First-principles data

- Pb3SiGe4 in Amm2: r2SCAN meta-GGA density of states within about 0.2 eV of the Fermi energy 0.149 states/eV per atom
- TaPt3 in Pm-3m: HSE06 hybrid DFT density of states within about 0.2 eV of the Fermi energy 0.972 states/eV per atom, mean Fermi speed 3.160 10⁵ m/s
- WRu5N3 in P3m1: r2SCAN+SOC density of states within about 0.2 eV of the Fermi energy 0.980 states/eV per atom
- Gd3ScO in Pm-3m, at 6 GPa: r2SCAN meta-GGA (remark: not the ground state) density of states within about 0.2 eV of the Fermi energy 0.911 states/eV per atom, spin polarization P close to the Fermi level -9.48 %, largest on-site spin moment 6.953 Bohr magnetons
- Ti4ZnAlN2 in P-6m2: HSE06 hybrid DFT density of states within about 0.2 eV of the Fermi energy 0.288 states/eV per atom
- Ir2Al3 in I4/mmm: HSEsol density of states within about 0.2 eV of the Fermi energy 0.443 states/eV per atom
- La2AsTe in R3m: PBEsol+SOC density of states within about 0.2 eV of the Fermi energy 0.682 states/eV per atom, mean Fermi speed 2.993 10⁵ m/s
- 1T-TiS2 in P-3m1, +2.4% shear strain between [1-100] and [11-20]: GFN1-xTB (tight binding) density of states within about 0.2 eV of the Fermi energy 1.661 states/eV per atom, mean Fermi speed 0.492 10⁵ m/s, energy difference ΔE with respect to the unstrained lattice 1.420 meV per atom, τ 1.093 GPa